Simulation summary

Calculations on CsKTeSe (space group P3m1) with TASK yield an average electron effective mass of 0.45 mₑ.
Calculations on CsVN₂ (space group Fd3̄m) with vdW-DF-cx yield an average electron effective mass of 0.21 mₑ.